DFT results

amorphous InGaZnO4 of low density (4.75 g/cm³), O atom (bonded to 2 In, 1 Ga and 1 Zn; to 1 In, 1 Ga and 1 Zn without the defect; 3.41 Å from the defect) at interstitial H (charge +1; as a hydroxyl; nearest metals Zn at 2.6 Å, In at 2.6 Å, In at 2.7 Å, Ga at 3.3 Å and Ga at 3.6 Å) | HSE06 on r2SCAN geometries (remark: such values missed their lab check; a learned potential made the glass; includes a lasting rearrangement of the glass) | ¹⁷O C_Q 3.20 MHz
a-In-Ga-O (cation ratio In:Ga = 3:1), O atom (bonded to 2 In and 1 Ga; 2.84 Å from the defect) at an O vacancy (charge 0; the missing O was bonded to 2 In and 1 Ga; nearest metals Ga at 1.6 Å, In at 2.0 Å, In at 2.2 Å, Ga at 3.0 Å and In at 3.5 Å) | HSE06 on r2SCAN geometries (remark: such values missed their lab check; a learned potential made the glass) | ¹⁷O C_Q 5.43 MHz